Calculations on an In atom (neighbours O at 2.10, 2.17, 2.19, 2.21, 2.25 and 2.34 Å; nearest metal Ga at 2.97 Å; 4.35 Å from the defect) at an O vacancy (charge +1; the missing O was bonded to 1 Ga and 2 Zn; nearest metals Ga at 1.7 Å, Zn at 2.1 Å, Zn at 2.4 Å, Ga at 3.2 Å and Ga at 3.4 Å) in amorphous form of InGaZnO4 with LAK on r2SCAN geometries (remark: not checked against measurements; a learned potential made the glass; it may ionize in a larger cell; the isotropic part lacks core polarization; this form is never the stable one in HSE06) yield an isotropic ¹¹⁵In hyperfine coupling of 53.0 MHz, a principal ¹¹⁵In hyperfine value (smallest in size) of 52.3 MHz, a principal ¹¹⁵In hyperfine value (middle in size) of 52.6 MHz and a principal ¹¹⁵In hyperfine value (largest in size) of 54.1 MHz.
With r2SCAN+rVV10, we obtain for atomic O adsorbed on bare monoclinic HfO2(-111) (coverage 0.76 per nm²) a shortest bond from adsorbate O to surface Hf of 2.18 Å and a shortest bond from adsorbate O to surface O of 1.49 Å.
With HSE06 + Boltzmann transport with a constant mean free path, we obtain for Mo6SbS8 (space group R-3) (structure optimized with r2SCAN) (remark: not checked against measurements) a transverse orbital magnetoresistance Δρ/ρ (averaged over three axes, with field times mean free path at 100 T nm) of 1.7 %, a transverse orbital magnetoresistance Δρ/ρ (averaged over three axes, with field times mean free path at 1000 T nm) of 40 %, a longitudinal orbital magnetoresistance Δρ/ρ (averaged over three axes, with field times mean free path at 100 T nm) of 0.87 % and a longitudinal orbital magnetoresistance Δρ/ρ (averaged over three axes, with field times mean free path at 1000 T nm) of 21 %.
Calculations on the reaction MoCl5 → MoCl4* + Cl* (dissociative adsorption) on pristine TiN(100) surface (1.16 nm² surface cell) with RPBE//r2SCAN+rVV10 (remark: r2SCAN+rVV10 missed its lab check on barriers; its electronic state is in doubt) yield an activation barrier (from the adsorbed state) of 0.89 eV, a transition-state energy (relative to the separated reactants) of -2.97 eV and a reverse barrier of 1.00 eV.
Calculations on the conversion of an adsorbed C6 ring into an adsorbed C6 chain on Rh(211) (chain-C6: a chain of bare carbon atoms, ring-C6: a ring of bare carbon atoms) with harmonic transition-state theory on optB88-vdW//rev-vdW-DF2 (remark: the same calculation in rev-vdW-DF2 missed its lab check on barriers) yield a log10 of the forward rate constant in s⁻¹ (200 °C) of 6.6, a log10 of the forward rate constant in s⁻¹ (300 °C) of 7.8, a log10 of the forward rate constant in s⁻¹ (400 °C) of 8.7 and a log10 of the backward rate constant in s⁻¹ (300 °C) of -4.0.
Calculations on an F atom (bonded to 3 Mo of the surface; one of 2 alike) of reacted MoF6 (split into F4Mo (on Mo and O) and 2 × F (on Mo)) on (110) surface of molybdenum with a 2×1 superstructure of oxygen in threefold hollows at half-monolayer coverage (areal coverage of 0.89 per square nanometer) with r2SCAN+rVV10 (remark: other products may be lower) yield a shortest bond length F-Mo (to the surface) of 2.10 Å, a longest bond length F-Mo (to the surface) of 2.29 Å and a height above the adsorbate-free surface's top heavy atom of 0.2 Å.
With transition-state theory on PBE0-D3(BJ), we obtain for the gas-phase reaction GaMe2(NHtBu) → GaMe2(NH2) + Me2C=CH2 (remark: not checked against measurements) a log10 of the high-pressure rate constant in s⁻¹ (200 °C) of -17.8, a log10 of the high-pressure rate constant in s⁻¹ (300 °C) of -12.3 and a log10 of the high-pressure rate constant in s⁻¹ (400 °C) of -8.4.
Calculations on XeF2 on an amorphous Al2O3 film surface with [OH] = 7.2 nm⁻² (adsorbed as the whole molecule, 0.90 per square nanometre) with ωB97M-V//r2SCAN+rVV10 (remark: not checked against measurements; one small patch, and a learned potential made the glass; the surface is metastable, as it has a lower form; at best metastable, as a reacted form is lower in r2SCAN+rVV10) yield an adsorption energy (negative if bound) of -0.97 eV.
With r2SCAN meta-GGA, we obtain for NiBi3 (space group Pnma) (r²SCAN meta-GGA geometry, axes labelled c, a, b from longest to shortest) (remark: without dispersion, so weakly bound layers or chains may lie too far apart) a mean Fermi velocity of 4.75 ×10⁵ m/s.
With r2SCAN + T-matrix and Boltzmann transport, we obtain for Ir_Ga in wurtzite gallium mononitride (defect charge +2, conc. 1E20 cm-3, w/o free-carrier scattering, directional avg.) (remark: this method missed its lab check on dopants that give free carriers; the defect's scattering is probably a little low) a reduction of the lattice thermal conductivity at 300 K of 65 % and an added thermal resistivity at 300 K of 7.6 m K/kW.
Calculations on Ge–Ge bond oxidation in GeH2(GeH3)-GeH3 (a germanium cluster model) by H2SO5 in aqueous solution (3 more explicit waters, c(etchant) = 1 mol/L, etchant preassembled, oxidation in one step) with ωB97M-V/SMD//B3LYP-D4 (remark: this method missed its lab check; probably too high, as this functional overestimates saddles with a long O-O bond) yield a Gibbs energy of the transition state relative to the separated reactants (2 Ge-O bonds form, Ge-Ge breaks and O-O breaks, 25 °C) of 146.9 kJ/mol.
With scalar-relativistic r2SCAN, we obtain for an isolated pair of neutral Sc and Pd atoms (lowest electronic state found, spin-unrestricted) an expectation value of S² (0.25 Å apart) of 0.76, an expectation value of S² (0.3 Å apart) of 0.75, an expectation value of S² (0.35 Å apart) of 0.75, an expectation value of S² (0.4 Å apart) of 0.75, an expectation value of S² (0.45 Å apart) of 0.75 and an expectation value of S² (0.5 Å apart) of 3.76.
Calculations on the elementary step CH2C(CH)OH* + * → CH2C(CH)O* + H* on Cu(111) with r2SCAN+rVV10//rev-vdW-DF2 (remark: the same calculation in rev-vdW-DF2 missed its lab check) yield an activation barrier from the adsorbed reactant of 1.31 eV.
Calculations on the reaction RuCl2(CO)3* + Si* → RuCl(CO)3* + SiCl* on the Ru(0001) surface with optB88-vdW//rev-vdW-DF2 (remark: this method puts whole depositions too far uphill) yield a reaction energy (each species adsorbed separately) of -0.48 eV.
With r2SCAN meta-GGA, we obtain for a Zn atom (bonded to 4 O; 2.77 Å from the defect) at an O vacancy holding two H (charge 0; as two H on metals; the missing O was bonded to 2 In and 2 Zn; nearest metals Zn at 1.9 Å, Zn at 2.3 Å, In at 2.4 Å, In at 2.6 Å and Zn at 2.7 Å) in amorphous In-Zn mixed oxide with a molar In-to-Zn ratio of 1:3 (remark: such values missed their lab check; a learned potential made the glass; includes a lasting rearrangement of the glass) a quadrupole coupling C_Q of ⁶⁷Zn of 20.4 MHz and a field-gradient asymmetry η of 0.37.
With HSE06 hybrid DFT, we obtain for V_O in amorphous In-Zn-O (In:Zn = 5:1 at. ratio) (averaged across sites) (remark: a learned potential made the glass; not checked against measurements; the RPA puts such levels lower in energy; leaves out sites that trap nothing, so probably too deep for the whole film; some of its traps are shallow in r2SCAN, and may ionise in a larger cell) a transition level below conduction band (+2/0) of -0.55 eV, a transition level below conduction band (+2/0, after any downhill hop at each charge) of -0.83 eV and a transition level below conduction band (+2/0, with both charges kept at one site) of -0.33 eV.